DFT results

When V_Zr^{0} in ZnPd6Zr (P4/mmm, tetragonal) (32-atom cell, from the pure elements) is calculated with DFT-PBEsol, the formation enthalpy is 5.37 eV.
When V_Al^{0} (next to 9 Al and 2 Ni) in Al12NiRu (Amm2, orthorhombic) (28-atom cell, from the pure elements) is calculated with DFT-PBEsol, the formation enthalpy is 0.27 eV.
We ran PET-MAD-S 1.6 (machine-learned potential) on C_i^{0} in Y4GeBiSe2 (P2/m, monoclinic) (32-atom cell, from the pure elements) and found that its formation enthalpy is 2.27 eV.
We ran DFT-PBEsol on a neutral Pb-on-Te antisite (site 3 of 4) in Pb5SnS2Te4 (Pm) (24-atom cell, from the pure elements) (remark: doubtful) and found that its formation enthalpy is 2.24 eV.
We ran DFT-r2SCAN on V_C^{0} (site 1 of 2) in Hf4C3O (Cmmm, orthorhombic) (32-atom cell, from the pure elements) and found that its formation enthalpy is 3.42 eV.
We ran DFT-HSE06 on Vac_Ti^{0} in VTi2Si6 (C222, orthorhombic) (36-atom cell, from the pure elements) (remark: doubtful: it includes the strain energy of another functional's geometry) and found that its formation enthalpy is 4.27 eV.
We ran DFT-HSE06 on Ga_Al^{0} (site 1 of 2) in Al2GaN3 (C2/m, monoclinic) (48-atom cell, from the pure elements) and found that its formation enthalpy is 2.66 eV.
We ran PET-OMat-S (machine-learned potential) on Al_i^{0} in Al2Mn2LaC (P4/mmm, tetragonal) (24-atom cell, from the pure elements) and found that its formation enthalpy is 2.79 eV.
We ran r²SCAN+D3(BJ)-ATM+SOC on Pt_Bi^{0} in BiPtBa (P-6m2, hexagonal) (24-atom cell, from the pure elements) (remark: doubtful: it includes the strain energy of another functional's geometry) and found that its formation enthalpy is 1.16 eV.
We ran PET-OMat-S (machine-learned potential) on V_C^{0} (next to 2 Hf and 4 Nb) in Nb3HfC2N2 (Cm, monoclinic) (32-atom cell, from the pure elements) and found that its formation enthalpy is 0.96 eV.
When Al_i^{0} in Al3Ga3PAs5 (Pm, monoclinic) (24-atom cell, from the pure elements) is calculated with DFT-PBEsol (remark: doubtful), the formation enthalpy is 2.35 eV.
When V_Pd^{0} in Al5PdRh4 (P4/mmm, tetragonal) (40-atom cell, from the pure elements) is calculated with DFT-r2SCAN, the formation enthalpy is 1.74 eV.
When V_Bi^{0} (5-fold site) in Bi4Pt2Rh (C2/m, monoclinic) (28-atom cell, from the pure elements) is calculated with r²SCAN+SOC (remark: doubtful: it includes the strain energy of another functional's geometry), the formation enthalpy is 2.11 eV.
We ran DFT-PBEsol on V_As^{0} (site 1 of 2) in Pb2KRbAs2 (P3m1, trigonal) (24-atom cell, from the pure elements) and found that its formation enthalpy is 1.26 eV.
When In_Cu^{0} in InCuCl4 (I-4, tetragonal) (30-atom cell, from the pure elements) is calculated with PET-OMat-S (machine-learned potential) (remark: doubtful: it relaxed to a cell whose proportions differ from the given one's by over 8%), the formation enthalpy is -0.45 eV.
We ran SCAN+rVV10 on In_Ag^{0} (site 1 of 4) in GaIn2Ag3Se6 (C2, monoclinic) (24-atom cell, from the pure elements) (remark: doubtful: it includes the strain energy of another functional's geometry) and found that its formation enthalpy is 0.57 eV.
We ran PET-OMAD-S+D3(BJ) (machine-learned potential) on V_Ga^{0} (next to 4 P) in Ga8P3As3Sb2 (Amm2, orthorhombic) (32-atom cell, from the pure elements) and found that its formation enthalpy is 3.63 eV.
We ran DFT (LDA) on a neutral Fe interstitial in marcasite FeS2 (Pnnm) (24-atom cell, Fe-rich) and found that its formation enthalpy is 2.38 eV.
We ran r²SCAN+SOC on a neutral Mg-on-Au antisite in CaMg2Au2 (P4/mmm) (30-atom cell, from the pure elements) (remark: doubtful: it includes the strain energy of another functional's geometry) and found that its formation enthalpy is 1.48 eV.
When V_Zn^{0} in ZnPd3Ca2 (R-3m, rhombohedral) (24-atom cell, from the pure elements) is calculated with DFT-PBEsol, the formation enthalpy is 1.94 eV.
We ran AM05 on a neutral Mn vacancy (site 1 of 4) in NbMn8Ru3 (P3m1) (36-atom cell, from the pure elements) (remark: doubtful: it includes the strain energy of another functional's geometry) and found that its formation enthalpy is 2.88 eV.
When a neutral Al vacancy (4-fold site) in MgInAlO4 (Cm) (28-atom cell, from the pure elements) is calculated with DFT-r2SCAN, the formation enthalpy is 11.55 eV.
When Cu_Zn^{0} (next to 10 Cu and 4 Zn) in Zn3Cu4 (I4/mmm, tetragonal) (35-atom cell, Zn-rich) is calculated with DFT-PBEsol, the formation enthalpy is 0.43 eV.
We ran DFT-r2SCAN on V_Zn^{0} (9-fold site) in Sn2Zn3Ni2 (P63/mmc, hexagonal) (42-atom cell, from the pure elements) and found that its formation enthalpy is 1.09 eV.
When V_Te^{0} (site 1 of 2) in Sc4SbTe3 (I4/mmm, tetragonal) (32-atom cell, from the pure elements) is calculated with r²SCAN-L (remark: doubtful: it includes the strain energy of another functional's geometry), the formation enthalpy is 3.52 eV.
We ran DFT-PBEsol on Al_Cu^{0} (site 2 of 2) in AlCu2Ag3 (P3m1, trigonal) (24-atom cell, from the pure elements) (remark: doubtful) and found that its formation enthalpy is -0.83 eV.
We ran r²SCAN+rVV10 on V_Mo^{0} (site 3 of 4) in Mo4SSe2Te5 (Cm, monoclinic) (24-atom cell, from the pure elements) and found that its formation enthalpy is 3.69 eV.
We ran DFT (LDA) on Al_In^{0} in AlIn3Zn2O8 (R-3m, rhombohedral) (28-atom cell, from the pure elements) (remark: doubtful: it includes the strain energy of another functional's geometry) and found that its formation enthalpy is -3.59 eV.
We ran DFT (LDA) on a neutral B vacancy in KBO2 (R-3c) (48-atom cell, from the pure elements) (remark: doubtful: it includes the strain energy of another functional's geometry) and found that its formation enthalpy is 8.84 eV.
When V_Cl^{0} in elpasolite dicesium sodium yttrium hexachloride (30-atom cell, from the pure elements) is calculated with DFT-r2SCAN (remark: doubtful: it includes the strain energy of another functional's geometry), the formation enthalpy is 4.78 eV.
When a neutral S vacancy (site 1 of 4) in Cd5ZnS4Te2 (P3m1) (36-atom cell, from the pure elements) is calculated with DFT-PBEsol, the formation enthalpy is 2.91 eV.
When a neutral Pt-on-Rh antisite in Ta5RhPt4 (P4/mmm) (40-atom cell, from the pure elements) is calculated with PET-OMAD-S (machine-learned potential), the formation enthalpy is -0.46 eV.